Calculated properties

At the MACE-MPA-0 (machine-learned potential) level, Mn2Au10AlIn (I4/mmm) (remark: doubtful: the cell and its end members may not have kept one structure) shows an energy of mixing from MnAu5In and MnAu5Al in the P4/mmm structure of 24.50 meV/atom.